Simulation summary

- La3Tl (Pm-3m), +1.5% biaxial strain in the (001) plane, other dimensions held: GGA-PBE density of states within about 0.2 eV of the Fermi level 1.330 states/eV per atom
- orthorhombic In4O4TeSe (Cmmm, no. 65): LAK density of states within about 0.2 eV of the Fermi level 0.194 states/eV per atom
- monoclinic WGeSi (Cm, no. 8), uniaxial ε_[010] = +3%, ε_⊥ = 0: r²SCAN density of states within about 0.2 eV of the Fermi level 0.118 states/eV per atom, energy relative to the unstrained cell 16.61 meV/atom, uniaxial stress, positive in tension 12.17 GPa
- Cd3Y2In3 (P-6m2), on the lattice of Mg3Y2In3: DFT-LDA density of states within about 0.2 eV of the Fermi level 0.570 states/eV per atom
- Heusler AuCuZn2 (Fm-3m): GGA-PBEsol density of states within about 0.2 eV of the Fermi level 0.238 states/eV per atom, mean Fermi velocity 13.72 10⁵ m/s
- trigonal MoReS3Se (P3m1, no. 156), (0001)-plane biaxial strain: +3%, cell clamped out of plane: PBE+D3(BJ) density of states within about 0.2 eV of the Fermi level 0.590 states/eV per atom, energy relative to the unstrained cell 18.37 meV/atom, mean in-plane stress, positive in tension 5.029 GPa
- RuFeCS, 2D form: GGA-PBEsol density of states within about 0.2 eV of the Fermi level 0.910 states/eV per atom, spin polarisation near the Fermi level -14.66 %, largest spin moment on one atom 0.612 μB
- orthorhombic ordered Hf0.5Zr0.25Ti0.25N (Cmmm, no. 65): GGA-PBE density of states within about 0.2 eV of the Fermi level 0.371 states/eV per atom
- cubic NdSe (neodymium monoselenide) (Fm-3m, no. 225), cell parameters taken from NdTe: r²SCAN (remark: doubtful) density of states within about 0.2 eV of the Fermi level 6.767 states/eV per atom
- Nb2Si3C3Sn2 (P3m1): r²SCAN density of states within about 0.2 eV of the Fermi level 0.606 states/eV per atom
- HfZrCN (P4/mmm), at 1.5 GPa: GGA-PBE density of states within about 0.2 eV of the Fermi level 0.233 states/eV per atom, mean Fermi velocity 8.616 10⁵ m/s
- Ag2Ga (P-62m): GGA-PBE density of states within about 0.2 eV of the Fermi level 0.280 states/eV per atom
- TiGa3N4 (Pm-3m): WC density of states within about 0.2 eV of the Fermi level 0.274 states/eV per atom
- orthorhombic PtIrGeSi (Pmn21, no. 31), uniaxially strained by +2% along [010]: GGA-PBEsol density of states within about 0.2 eV of the Fermi level 0.181 states/eV per atom, energy relative to the unstrained cell 4.965 meV/atom, uniaxial stress, positive in tension 5.005 GPa
- hexagonal TaMoSe4 (P-6m2, no. 187), uniaxially strained by +2% along [11-20]: rev-vdW-DF2 density of states within about 0.2 eV of the Fermi level 0.442 states/eV per atom
- orthorhombic TaTi3Si4 (Pmmm, no. 47), +3% (001) biaxial strain: GGA-PBEsol density of states within about 0.2 eV of the Fermi level 0.628 states/eV per atom, energy relative to the unstrained cell 12.31 meV/atom, mean in-plane stress, positive in tension 4.394 GPa
- orthorhombic CuPb2Sn2 (Ccc2, no. 37): r²SCAN density of states within about 0.2 eV of the Fermi level 0.497 states/eV per atom
- orthorhombic Ta3WN4 (Imm2, no. 44): GGA-PBEsol density of states within about 0.2 eV of the Fermi level 0.288 states/eV per atom
- NbWS4, 2D form: r²SCAN density of states within about 0.2 eV of the Fermi level 0.390 states/eV per atom
- hexagonal Be3InPSb2 (P-6m2, no. 187), cell parameters taken from Be3InPAs2: GGA-PBEsol density of states within about 0.2 eV of the Fermi level 0.232 states/eV per atom
- monoclinic AgCu2Al3 (P2/m, no. 10), shear strain of +2.25% between the [100] and [010] directions: r²SCAN density of states within about 0.2 eV of the Fermi level 0.292 states/eV per atom, energy relative to the unstrained cell 0.815 meV/atom, shear stress 0.820 GPa
- orthorhombic MnPtNi2 (Pmmm, no. 47): GGA-PBE density of states within about 0.2 eV of the Fermi level 1.237 states/eV per atom, mean Fermi velocity 2.265 10⁵ m/s, spin polarisation near the Fermi level -15.33 %, largest spin moment on one atom 3.456 μB
- orthorhombic ordered Zr0.5Ti0.5Si (Pmn21, no. 31): r2SCAN+rVV10 density of states within about 0.2 eV of the Fermi level 0.276 states/eV per atom
- ZrVWC2 (R3m), +1.2% biaxial strain in the (0001) plane: TPSS (remark: doubtful: the k-mesh, or the interpolation on it, may be too coarse) density of states within about 0.2 eV of the Fermi level 0.316 states/eV per atom
- tetragonal Ta4NBr (P4mm, no. 99): GGA-PBE (remark: doubtful: the k-mesh, or the interpolation on it, may be too coarse) density of states within about 0.2 eV of the Fermi level 0.581 states/eV per atom
- rhombohedral ordered In0.5Al0.5As0.5Sb0.5 (R3m, no. 160): r²SCAN (remark: doubtful) density of states within about 0.2 eV of the Fermi level 0.018 states/eV per atom
- TaW5Mo2 (Pm), +2% biaxial strain in the (010) plane: r²SCAN density of states within about 0.2 eV of the Fermi level 0.394 states/eV per atom
- FeNiB2 (Amm2): r²SCAN density of states within about 0.2 eV of the Fermi level 0.263 states/eV per atom, mean Fermi velocity 4.638 10⁵ m/s, spin polarisation near the Fermi level 18.43 %, largest spin moment on one atom 1.463 μB
- rhombohedral Hf5CN4 (R-3m, no. 166): GGA-PBE density of states within about 0.2 eV of the Fermi level 0.296 states/eV per atom
- orthorhombic GaBAsSb (Pmm2, no. 25): DFT-LDA (remark: doubtful) density of states within about 0.2 eV of the Fermi level 0.056 states/eV per atom
- trigonal NbMo3C2N2 (P3m1, no. 156), uniaxially strained by -1.6% along [11-20]: DFT-LDA density of states within about 0.2 eV of the Fermi level 0.324 states/eV per atom
- monoclinic NiSbSe4 (P2/m, no. 10), +0.75% (001) biaxial strain: revPBE density of states within about 0.2 eV of the Fermi level 0.542 states/eV per atom, energy relative to the unstrained cell 0.636 meV/atom, mean in-plane stress, positive in tension 0.525 GPa